First-principles data

Q: What does ωB97M-V//ωB97X-D3(BJ) give for Pd(CO)(g) dissociating to Pd(g) and CO(g) (remark: not checked against measurements; unsure, as CCSD(T) disagrees)?
A: The bond strength (BDE, 0 K) is 1.52 eV.

Q: What does B2GP-PLYP-D3(BJ)//ωB97X-D3(BJ) give for the gas-phase dissociation SrF2 → SrF + F (remark: not checked against measurements)?
A: The bond strength (BDE, 0 K) is 5.83 eV.

Task: estimate the B2GP-PLYP-D3(BJ)//ωB97X-D3(BJ) result for the removal of NiPr2 from gaseous AlCl2(NiPr2) to leave AlCl2 (remark: not checked against measurements).
Answer: bond strength (BDE, 0 K) 3.97 eV

Q: What does ωB97M-V//ωB97X-D3(BJ) give for the gas-phase dissociation MoOCl(OH) → MoCl(OH) + O (remark: not checked against measurements)?
A: The bond strength (BDE, 0 K) is 6.59 eV.

Q: What does ωB97M-V//ωB97X-D3(BJ) give for the dissociation of ZrHF3 into ZrHF2 and F in the gas phase (remark: not checked against measurements)?
A: The bond strength (BDE, 0 K) is 6.83 eV.

Task: estimate the PBE0-D3(BJ)//ωB97X-D3(BJ) result for the gas-phase dissociation SnMe3Br → SnMe3 + Br (remark: not checked against measurements).
Answer: bond strength (BDE, 0 K) 3.70 eV

Task: estimate the B2GP-PLYP-D3(BJ)//ωB97X-D3(BJ) result for the gas-phase dissociation AlBr3(C2H4) → AlBr3 + C2H4 (remark: not checked against measurements).
Answer: bond strength (BDE, 0 K) 0.51 eV

Task: estimate the B2GP-PLYP-D3(BJ)//ωB97X-D3(BJ) result for the removal of CO from gaseous RuH2(CO)3 to leave RuH2(CO)2 (remark: not checked against measurements).
Answer: bond strength (BDE, 0 K) 1.71 eV

Task: estimate the PBE0-D3(BJ)//ωB97X-D3(BJ) result for the gas-phase dissociation IrMe(CO)3 → Ir(CO)3 + CH3 (remark: not checked against measurements).
Answer: bond strength (BDE, 0 K) 2.73 eV

Q: What does r²SCAN-D4//ωB97X-D3(BJ) give for the gas-phase dissociation BH(CO) → B(CO) + H (remark: not checked against measurements)?
A: The bond strength (BDE, 0 K) is 4.21 eV.

Task: estimate the ωB97M-V//ωB97X-D3(BJ) result for the gas-phase dissociation SnCl2(NMe2)2 → SnCl2(NMe2) + NMe2 (remark: not checked against measurements).
Answer: bond strength (BDE, 0 K) 2.14 eV

Q: What does PBE0-D3(BJ)//ωB97X-D3(BJ) give for the gas-phase dissociation ZnMe(OMe) → ZnMe + OCH3 (remark: not checked against measurements)?
A: The bond strength (BDE, 0 K) is 3.50 eV.

Task: estimate the CCSD(T)//ωB97X-D3(BJ) result for the gas-phase dissociation MoCl2(NCMe) → MoCl2 + MeCN (NCMe: acetonitrile) (remark: not checked against measurements; some of this molecule's thresholds have a large triples correction).
Answer: bond strength (BDE, 0 K) 1.72 eV

Task: estimate the B2GP-PLYP-D3(BJ)//ωB97X-D3(BJ) result for the gas-phase dissociation iPrCpH → iPrCp + H (parent molecule: 1-isopropylcyclopentadiene) (remark: not checked against measurements).
Answer: bond strength (BDE, 0 K) 3.36 eV

Task: estimate the r²SCAN-D4//ωB97X-D3(BJ) result for the removal of CF3 from gaseous Sb(CF3)Cl2 to leave SbCl2 (remark: not checked against measurements).
Answer: bond strength (BDE, 0 K) 2.10 eV

Task: estimate the PBE0-D3(BJ)//ωB97X-D3(BJ) result for the removal of C2H4 from gaseous NbF5(C2H4) to leave NbF5 (remark: not checked against measurements).
Answer: bond strength (BDE, 0 K) 0.33 eV